First-principles data

Crystal & Symmetry & Case & Theory & Remark & Result \\
\hline
VF$_{5}$ (vanadium pentafluoride) & Cc & at 1.5 GPa & rVV10 & without LO-TO splitting & maximum zone-center phonon frequency (no LO-TO splitting) 799 1/cm \\
ScZrIn$_{6}$ & P4/mmm & - & GGA-PBEsol & - & electron-phonon resistivity at 300 K 16.9 uOhm cm \\
Ta3WAs4 & C2 & - & r²SCAN & - & crystal density 12.52 g/cc; average nearest-neighbor distance 2.588 Å; unit-cell parameter a 4.847 Å; b 11.59 Å; unit-cell edge length c 4.846 Å; β (conventional cell) 90.30 deg \\
MoNi3Zn2 & P4/mmm & - & PET-OMat-S (machine-learned potential) & - & G$_{VRH}$ 73.98 GPa; Hill Young's modulus E$_{H}$ 193.9 GPa; elastic constant C$_{11}$ 287.0 GPa; elastic constant C$_{12}$ 93.18 GPa; elastic constant C$_{13}$ 144.2 GPa; elastic constant C$_{33}$ 202.8 GPa \\
InAl4As2Sb3 & Cm & +2% uniaxial strain along [010] & PET-OMAD-S+D3(BJ) (machine-learned potential) & without LO-TO splitting & maximum zone-center phonon frequency (no LO-TO splitting) 348 1/cm \\
Ag2GeS2Se & Cmc21 & - & B1WC & - & calculated E$_{g}$ 1.49 eV \\
BaCa$_{5}$Si$_{2}$O$_{2}$ & Imm2 & - & GGA-PBEsol & - & atomic volume 22.0 Å^3/atom \\
MnPt$_{2}$Ga & P4/mmm & - & r2SCAN-L & not the ground state & density of states within about 0.2 eV of the Fermi energy 0.252 states/eV per atom; Fermi velocity averaged over the Fermi surface 5.588 10⁵ m/s; spin polarization near the Fermi level -42.49 %; largest atomic spin magnetic moment 3.869 μ_B \\